Ga2Al3PAs4 (11-20) surface (space group R3m), 6.0 Å thick film by SCAN+rVV10 → electron affinity 4.99 eV
CsBr, thin (10-10)-oriented layer, ≈13 Å thick, Cs → Tl substitution at the outermost Cs sites by DFT (PBEsol) → electron affinity 2.24 eV
NaAlP2Se6, neutral aluminum-on-sodium antisite defect (Al_Na) in a sheet, 40-atom supercell by DFT (r2SCAN) → electron affinity 4.13 eV
Al2Te3 (010) surface (space group Cc), 6.3 Å thick film by DFT (r2SCAN) → electron affinity 4.08 eV
CaOCl (space group C2/m), 2D form, 2 layers thick by HISS → electron affinity 2.95 eV
CuInSTe (space group Cc), (010) surface, 8.2 Å film by WC → electron affinity 4.03 eV
Li3TaO4 (010) surface (space group C2/m), 4.6 Å thick film by DFT (PBEsol) → electron affinity 4.92 eV
beta-PbO2 (001) surface (space group P42/mnm), 3.4 Å thick film by SCAN → electron affinity 6.82 eV
KICl2 (11-20) surface (space group P63/mmc), 10.0 Å thick film by hybrid DFT (HSE06) → electron affinity 3.42 eV
K2NaNbSe4, (100) film, about 12 Å thick (on the ordered crystal's own axes), with Te for the outermost Se by DFT (PBEsol) → electron affinity 4.28 eV
GeP (space group P-3m1), sheet, 2 layers by r²SCAN+D3(BJ) → electron affinity 4.48 eV
Fr5Br4I (100) surface (space group Immm), 5.2 Å thick film by DFT (PBEsol) → electron affinity 1.67 eV
HfTeSe4, sheet by DFT (PBEsol) → electron affinity 4.53 eV
CaCoTeO5 (010) surface (space group C2/c), 9.2 Å thick film by DFT (r2SCAN) → electron affinity 4.37 eV
InGa2Al2N5 (110) surface (space group I4mm), 6.4 Å thick film by HSE12 → electron affinity 3.33 eV
AlN (space group P42/mnm), (110) surface, 13.1 Å film by hybrid DFT (HSE06) → electron affinity 2.84 eV [experiment: AlN (P63mc): electron affinity = 1.9 eV]
LaAuO3 (100) surface (space group P21/m), 11.4 Å thick film by DFT (r2SCAN) → electron affinity 2.39 eV
BaO3 (010) surface (space group Aea2), 14.3 Å thick film by optB88-vdW → electron affinity 2.57 eV
Cu2ZrSSeTe (001) surface (space group C2/m), 14.0 Å thick film by DFT (r2SCAN) → electron affinity 3.99 eV
MgHg4Se5 (100) surface (space group I-4m2), 6.5 Å thick film by N12-SX → electron affinity 4.14 eV
AlCl3, lead incorporated on the aluminum sublattice (Pb_Al) in a sheet, site fraction 1/8 by mBEEF → electron affinity 7.03 eV
BeZnS2, thin (11-20)-oriented layer, roughly 7 Å in thickness, corresponding to a {110} face of the cubic parent by DFT (PBEsol) → electron affinity 3.26 eV
Pb2HgO2Cl2 (space group C2/m), 2D form, layer count 1 by GAM → electron affinity 2.93 eV
CsAlH2 (100) surface (space group Cmcm), 5.9 Å thick film by DFT (PBEsol) → electron affinity 1.23 eV